DFT results

GeSi13 (Cm), Si-site As (site 7 of 7), substituted fraction x = 1/65
functional: PET-OMat-S (machine-learned potential)
ΔE_sub: 0.25 eV